DFT results

Q: What does r²SCAN on HSE06 geometries give for Ca on Hf's site next to Nb on Hf's site in monoclinic HfO2 [P21/c] (charge 0, spin 1/2, about C1 symmetry, nucleus: Hf with 7 O at 2.04 to 2.22 Å, 2.21 Å from the atom with the most spin) (remark: this charge is never the stable one; the isotropic part lacks core polarization)?
A: The isotropic ¹⁷⁷Hf hyperfine coupling a is -15.1 MHz and the axial ¹⁷⁷Hf hyperfine coupling b (A∥ = a + 2b) is -0.63 MHz.

Task: estimate the DD-PBE0 on HSE06 geometries result for the C-C pair (C(O)–C(O)) in ordered Hf0.5Zr0.5O2 [Pc] (polar orthorhombic phase, Hf and Zr in alternate (001) planes, charge -1, spin 1/2, on the O site with 2 Hf and 2 Zr at a mean 2.19 Å and the O site with 2 Hf and 2 Zr at a mean 2.19 Å, about C1 symmetry, nucleus: Hf with 6 O at 2.05 to 2.26 Å and 1 C at 2.33 Å, 3.57 Å from the atom with the most spin) (remark: hardly checked against measurements for such a metal; this charge is never the stable one; the orbital term is left out, and may be large; the isotropic part lacks core polarization).
Answer: isotropic ¹⁷⁷Hf hyperfine coupling a 70.3 MHz and axial ¹⁷⁷Hf hyperfine coupling b (A∥ = a + 2b) 4.00 MHz

Task: estimate the DD-PBE0 on HSE06 geometries result for Hf on Zr's site next to Ta on Zr's site in monoclinic ZrO2 [P21/c] (charge 0, spin 1/2, about C1 symmetry, nucleus: Hf with 7 O at 2.05 to 2.26 Å, part of the defect, 3.45 Å from the atom with the most spin) (remark: hardly checked against measurements for such a metal; the isotropic part lacks core polarization).
Answer: isotropic ¹⁷⁷Hf hyperfine coupling a 0.96 MHz and axial ¹⁷⁷Hf hyperfine coupling b (A∥ = a + 2b) -0.09 MHz

Q: What does DD-PBE0 on HSE06 geometries give for the Hf-C pair (Hf(Si)–C(Si)) in β-Si3N4 [P63/m] (charge -3, spin 1/2, about C1 symmetry, nucleus: Hf with 5 N at 2.03 to 2.32 Å, part of the defect, 3.17 Å from the atom with the most spin) (remark: the isotropic part lacks core polarization)?
A: The isotropic ¹⁷⁷Hf hyperfine coupling a is -2.30 MHz and the axial ¹⁷⁷Hf hyperfine coupling b (A∥ = a + 2b) is 6.17 MHz.

Task: estimate the HSE result for the N-B pair (N(O)–B(Si)) in HfSiO4 [I41/amd] (charge +3, spin 1/2, about C1 symmetry, nucleus: Hf with 8 O at 2.06 to 2.59 Å, 3.37 Å from the atom with the most spin) (remark: the isotropic part lacks core polarization).
Answer: isotropic ¹⁷⁷Hf hyperfine coupling a 11.8 MHz and axial ¹⁷⁷Hf hyperfine coupling b (A∥ = a + 2b) 1.69 MHz